{"compound": "GaIn5P6", "space_group": "No. 156", "method": "r2SCAN", "density [g/cm³]": 4.621, "mean distance to the nearest neighbour [Å]": 2.505, "lattice constant a [Å]": 4.114, "lattice constant c [Å]": 20.34, "mean distance from the P site to its 4 nearest neighbours [Å]": 2.528}